{"compound": "monoclinic arsenic monosulfide", "space_group": "C2/m", "method": "r²SCAN+D3(BJ)", "calculated VBM–CBM gap [eV]": 0.00, "expt.": "AsS (realgar, P21/c): optical gap = 2.4 eV (photoconductivity)"}
{"compound": "cubic Ba4Al6O12S", "space_group": "I-43m", "method": "HSE06", "calculated VBM–CBM gap [eV]": 4.27}
{"compound": "orthorhombic SrAu2SiS4", "space_group": "I222", "method": "HSE06", "calculated VBM–CBM gap [eV]": 2.03}
{"compound": "tetragonal TaRhAl5", "space_group": "P4/mmm", "method": "HSE06", "calculated VBM–CBM gap [eV]": 0.00}